Simulation summary

## pristine TiN(100), surface Ti atom (bonded to 5 N, and to F of the adsorbate; 0.1 Å below the adsorbate-free surface's top heavy atom; one of 2 alike) beside intact adsorbed SiF2, 0.86 nm⁻² coverage
PBEsol ΔSCF on r²SCAN+rVV10 geometries results
remark: its lab check passed, but had no case like this; its calibration, in a metal, may not carry over
Ti 2p3/2 core-level binding energy (CLBE, Fermi-level reference, aligned to one measured peak): 454.88 eV

## bare anatase TiO2(101), surface Ti atom (bonded to 5 O, and to F of the adsorbate; 0.7 Å below the adsorbate-free surface's top heavy atom; one of 2 alike) beside intact adsorbed SiF4, coverage 0.86 per nm²
HSE06 ΔSCF on r²SCAN+rVV10 geometries results
remark: its lab check passed, but had no case like this; its calibration, in a metal, may not carry over; at best metastable, as a reacted form is lower; less sure for a transition metal in a compound
BE(Ti 2p3/2) relative to E_vac of the surface prior to adsorption (single-line experimental calibration): 463.72 eV

## pristine C54 TiSi2(001), surface Ti atom (bonded to 8 Si, and to N of the adsorbate; 0.1 Å below the adsorbate-free surface's top heavy atom) beside intact adsorbed NH, 0.64 nm⁻² coverage
RPBE ΔSCF on r²SCAN+rVV10 geometries results
remark: its lab check passed, but had no case like this; the thin slab distorts; the surface is metastable, as it has a lower form; its calibration, in a metal, may not carry over
Ti 2p3/2 core-level binding energy (CLBE, Fermi-level reference, aligned to one measured peak): 453.82 eV